{"formula": "monoclinic InGaZnO₄", "sg": "P2/m", "case": "Ga_Zn-Li_Zn pair, Ga/Zn row ordering, q = 0", "xc": "r²SCAN", "Bader charge on a single O atom at 1.4 Å from the defect centre [e]": -1.32, "Bader charge on a single O atom at 1.5 Å from the defect centre [e]": -1.31, "Bader charge on a single Ga atom at 1.6 Å from the defect centre [e]": 1.94, "mean Bader charge per atom for 4 O atoms lying 2.7 Å from the defect center [e]": -1.32, "mean Bader charge per atom for 4 Ga atoms lying 2.8 Å from the defect center [e]": 1.92, "Bader charge on a single O atom at 3.3 Å from the defect centre [e]": -1.30}
{"formula": "borosilicate glass with four B to 15 Si (modelled as Si30B8O72)", "case": "reaction B-O + HF → B-F + H-O of one molecule with one B-O bond, at one 1.36 Å bond picked as typical, with the attacked B bonded to 3 O, and the leaving O to 1 B and 1 Si at an angle of 143° to the bond", "xc": "r2SCAN+rVV10", "remark": "the glass is a bond-switching model", "calculated Eg(Γ) before the molecule arrives [eV]": 6.21, "calculated reactant-state energy gap of the cell at the Gamma point (molecule alongside) [eV]": 6.23, "calculated electronic gap of the cell at k = 0 in the transition state (TS) [eV]": 6.16, "calculated product-state energy gap of the cell at the Gamma point [eV]": 6.14}
{"formula": "amorphous SiO₂ with a methylated surface, used as a model of SiOCH, having 2.8 Si-CH₃ and 1.4 OH per square nanometer", "case": "reaction OH* + PhPO3H2 → C6H6O3P* + H2O (PhPO3H2 = phenylphosphonic acid), 1.45 nm² supercell", "xc": "optB88-vdW//r2SCAN+rVV10", "remark": "r2SCAN+rVV10 missed its lab check on barriers; one patch of a glass that a learned potential made; the slab may have a lower form", "ETS − EIS, with the adsorbed state as initial state (IS) [eV]": 2.05, "saddle-point energy relative to the isolated reactants [eV]": 0.43}
{"formula": "aqueous oxidation of the Si-H bond of Si-H at a corner of a ten-atom cage cut from silicon and capped with H, as on a (111) face (a cluster model of silicon) by H2O2", "case": "alternative to the lowest reaction path found, via single-step oxidation, 3 extra explicit waters, c(etchant) = 1 mol/L", "xc": "PBE0-D3(BJ)/SMD//B3LYP-D4", "remark": "this method missed its lab check", "effective activation Gibbs energy at 25 °C (maximum rise above the lowest preceding minimum, reactants included) [kJ mol⁻¹]": 133.7}
{"formula": "amorphous In-Zn oxide (In:Zn = 2:1)", "case": "O atom (bonded to 3 In and 1 Zn at 1.90 to 2.28 Å), defect-free, quenched sample 2", "xc": "r2SCAN with semicore states", "remark": "such values missed their lab check; a learned potential made the glass", "¹⁷O quadrupole coupling C_Q (eQV_zz/h) [MHz]": -0.88}
{"formula": "amorphous indium-zinc oxide (1:1 In:Zn)", "case": "O atom (bonded to 3 In and 1 Zn; 2.70 Å from the defect) at an O vacancy holding one H (charge +1; as H on metal; the missing O was bonded to 3 In and 1 Zn; nearest metals Zn at 2.0 Å, In at 2.2 Å, In at 2.2 Å, In at 2.7 Å and Zn at 3.3 Å)", "xc": "LAK on r2SCAN geometries", "remark": "such values missed their lab check; a learned potential made the glass; the sign means little, as η is near 1", "¹⁷O quadrupole coupling C_Q (eQV_zz/h) [MHz]": 1.35}
{"formula": "reaction Cu(P(CH3)3)(Cp)* → Cu(Cp)* + P(CH3)3* on Al-terminated θ-CuAl2(001)", "xc": "optB88-vdW//rev-vdW-DF2", "remark": "this method puts whole depositions too far uphill", "ΔrE for separately adsorbed species [eV]": -0.39}
{"formula": "a shorted capacitor of wurtzite AlN (0001) between SrO-ended SrNbO3(001) electrodes", "case": "8 cation planes thick, cubic perovskite SrNbO3 strained to fit the film, abrupt single-domain model", "xc": "LDA on r2SCAN+rVV10 geometries", "remark": "not checked against measurements; the electrode is strained by up to 5.7%; an electrode reconstructed; sensitive to spin", "E⊥ in the film (normal to the film plane, negative if opposing P) [MV/cm]": -17.0}
{"formula": "clean NiSi(010) (Pnma setting, b the shortest axis)", "case": "surface Si atom (bonded to 4 Ni and Si, and to Si of the adsorbate; 0.1 Å above the adsorbate-free surface's top heavy atom) beside reacted SiH2Cl2 (split into ClH2Si (on Ni and Si) and Cl (on Si)), surface coverage 0.89 nm⁻²", "xc": "r2SCAN on r2SCAN+rVV10 geometries", "remark": "the thin slab distorts; the surface is metastable, as it has a lower form; other products may be lower", "ground-state Bader charge of Si [e]": 0.38, "final-state Bader charge of Si, including the core-hole charge [e]": -0.82}
{"formula": "zincblende SiGe", "sg": "F-43m", "case": "Cᵢ center, ordered compound, not a random alloy, M_tot(q = +1) = 1 μB, M_tot(q = 0) = 0 μB", "xc": "HISS", "remark": "such values missed their lab check", "lattice relaxation energy in charge state +1, starting from the relaxed structure of charge state 0 [eV]": 0.14, "SHR in charge state +1, from the geometry of charge state 0": 4.8, "effective phonon energy at charge +1, +1/0 configuration coordinate [meV]": 28, "lattice relaxation energy in charge state 0, starting from the relaxed structure of charge state +1 [eV]": 0.14, "SHR in charge state 0, from the geometry of charge state +1": 4.7, "effective phonon energy at charge 0, +1/0 configuration coordinate [meV]": 30}
{"formula": "isolated neutral Ne–Se atom pair", "case": "zero of energy at infinitely separated atoms, lowest electronic state obtained", "xc": "scalar-relativistic ωB97M-V", "remark": "not checked against measurements", "potential energy of interaction with the atoms 0.15 Å apart [eV]": 11266.6, "potential energy of interaction with the atoms 0.2 Å apart [eV]": 6531.0, "potential energy of interaction with the atoms 0.25 Å apart [eV]": 4168.8, "potential energy of interaction with the atoms 0.3 Å apart [eV]": 2739.0, "potential energy of interaction with the atoms 0.35 Å apart [eV]": 1859.6, "potential energy of interaction with the atoms 0.4 Å apart [eV]": 1302.2}
{"formula": "silylation channel of the gas-phase GeH₄ + SiH₄ reaction leading to GeH₃SiH₃ + H₂", "xc": "transition-state theory with Eckart tunneling on ωB97M-V//ωB97X-D3(BJ)", "remark": "not checked against measurements", "log10 of the bimolecular rate constant in cm³/(molecule·s) at 100 °C (high-pressure limit)": -51.7, "log10 of the bimolecular rate constant in cm³/(molecule·s) at 200 °C (high-pressure limit)": -43.5, "log10 of the bimolecular rate constant in cm³/(molecule·s) at 300 °C (high-pressure limit)": -37.9, "log10 of the bimolecular rate constant in cm³/(molecule·s) at 400 °C (high-pressure limit)": -33.8}
{"formula": "Si DB (back bonds: 2 Ge, 1 Si) near the HfO₂/SiO₂/Si₀.₇₅Ge₀.₂₅(001) interface (Si₀.₇₅Ge₀.₂₅ pseudomorphic to Si)", "case": "0.6 Å into the Si0.75Ge0.25 from interface 4, the lower (001) face of Si0.75Ge0.25 against SiO2, total charge 0, reaction: Si• + H2 → Si-H + H", "xc": "LC-ωPBE", "remark": "one path at one site in one model; the released atom ends up bonded, not free; an end point may not be fully relaxed; the same calculation in HSE06 missed its lab check", "initial-state energy on the reaction path, measured from the bare neutral dangling bond and isolated H₂ [eV]": 0.30, "ΔE of reaction, isolated reactants to isolated products [eV]": 1.06}
{"formula": "the aqueous equilibrium [Co(H2O)6]²⁺ + CH4N2O ⇌ [Co(CH4N2O)(H2O)5]²⁺ + H2O", "case": "ligand, in any protonation state: urea", "xc": "r2SCAN-D4/SMD//B3LYP-D4 with 12 explicit outer waters", "remark": "the same calculation in ωB97M-V/SMD missed its lab check; the method's mean absolute error on like measurements is 1.9 log units; a structure keeps a stray imaginary mode", "log stability constant (log₁₀ K) at 25 °C": 1.4}
{"formula": "Mo(110) with subsurface interstitial B", "case": "B coverage of 1.8 atoms/nm², most favorable site at most 2.15 Å beneath the surface", "xc": "rev-vdW-DF2", "h_B above the clean-surface top atomic plane [Å]": -0.73, "distance from the boron atom to its nearest molybdenum neighbor [Å]": 2.01, "net charge on boron (Bader partitioning) [e]": -0.83}
{"formula": "surface dissociation step C₂H₆* + * → C₂H₅* + H* on Al/Sc-terminated Al₃Sc(111)", "xc": "optB88-vdW//rev-vdW-DF2", "remark": "not checked against measurements", "ΔrE for separately adsorbed species [eV]": 0.12}
{"formula": "Ru(0001)-(1×1)-H with H in all fcc hollows", "case": "surface Ru atom (bonded to H and 12 Ru; 2.1 Å below the adsorbate-free surface's top heavy atom; one of 3 alike) beside reacted SiI4 (split into I3Si (on Ru) and I (on Ru)), surface coverage 0.99 nm⁻²", "xc": "r2SCAN+rVV10", "remark": "other products may be lower", "d(Ru–H) [Å]": 1.97, "shortest Ru–Ru bond [Å]": 2.59, "maximum bond distance r_max(Ru–Ru) [Å]": 2.76}
{"formula": "rutile-phase TiO₂ containing 2 Al in place of Ti and 1 vacant O site per 8 formula units", "case": "lowest arrangement found, (110) film strained 50% of the way to the lattice of SnO2, space group P1, the ideal rutile cell's axes a ≤ b, single domain at 0 K and fixed strain", "xc": "r2SCAN+rVV10 with PBEsol's Born charges and ε∞", "remark": "this method missed its lab check; functionals disagree on whether it's polar; the cell is polar, so this may be a frozen ferroelectric's response; undoped rutile TiO2 comes out much too soft", "mean zero-frequency dielectric permittivity ε(0)": 84.1, "static relative permittivity along the film normal": 49.5, "zero-frequency relative permittivity along a": 60.6, "static dielectric constant along b": 66.0, "static dielectric tensor component εcc": 126}
{"formula": "[Bi(HO₂)(OH)(H₂O)₃]⁺(aq)", "case": "roughly square pyramidal, singlet, ligand bound by 1 O, protonated at O; ligand, in any protonation state: peroxide", "xc": "ωB97M-V/SMD//B3LYP-D4 with no outer waters", "IAO charge on Bi [e]": 1.78, "HO₂ ligand group charge from intrinsic atomic orbital analysis [e]": -0.62, "hydroxide ligand IAO charge [e]": -0.54, "average intrinsic atomic orbital (IAO) charge per coordinated water molecule [e]": 0.13, "charge of the most positive hydrogen atom in the intrinsic atomic orbital basis [e]": 0.434}
{"formula": "amorphous InGaZnO_x (In/Ga/Zn molar ratio 1/1/2)", "case": "Zn atom (bonded to 4 O; 3.90 Å from the defect) at an O vacancy holding one H (charge -1; as H on metal; the missing O was bonded to 1 In, 1 Ga and 2 Zn; nearest metals In at 1.7 Å, In at 2.1 Å, Zn at 2.2 Å, Ga at 2.7 Å and Zn at 3.2 Å)", "xc": "LAK on r2SCAN geometries", "remark": "such values missed their lab check; a learned potential made the glass; metals trap two of the electrons, and in HSE06 such forms are almost never as stable as charge +1; includes a lasting rearrangement of the glass", "C_Q (e²qQ/h) of ⁶⁷Zn [MHz]": 15.1}
{"formula": "hexagonal YNi₄B", "sg": "P6/mmm", "case": "r2SCAN lattice parameters and atomic positions", "xc": "r²SCAN", "average Fermi velocity [×10⁵ m/s]": 4.29}
{"formula": "interstitial H in amorphous In-Ga oxide (In:Ga = 1:2)", "case": "180-atom sample no. 7", "xc": "HISS + transition-state theory with r2SCAN prefactors", "remark": "a learned potential made the glass; the activation energy is too high, to judge by measurements", "log10 of the defect diffusivity in cm²/s, charge +1, 100 °C": -20.4, "log10 of the defect diffusivity in cm²/s, charge +1, 200 °C": -16.5, "log10 of the defect diffusivity in cm²/s, charge +1, 300 °C": -13.9, "log10 of the defect diffusivity in cm²/s, charge +1, 400 °C": -12.1}
{"formula": "gas-phase dipolar dissociation e⁻ + Al(NH₃) → NH₃⁺ + Al⁻ + e⁻", "xc": "r2SCAN-D4//ωB97X-D3(BJ)", "remark": "not checked against measurements; a structure keeps a stray imaginary mode", "Eth (thermochemical, 0 K) [eV]": 9.91}
{"formula": "an isolated pair of neutral Ca and Rb atoms", "case": "lowest electronic state found, relative to the separate atoms", "xc": "scalar-relativistic LDA", "remark": "not checked against measurements", "potential energy of interaction with the atoms 1.2 Å apart [eV]": 66.85, "potential energy of interaction with the atoms 1.3 Å apart [eV]": 47.05, "potential energy of interaction with the atoms 1.4 Å apart [eV]": 33.54, "potential energy of interaction with the atoms 1.5 Å apart [eV]": 24.02, "potential energy of interaction with the atoms 1.6 Å apart [eV]": 17.28, "potential energy of interaction with the atoms 1.8 Å apart [eV]": 9.154}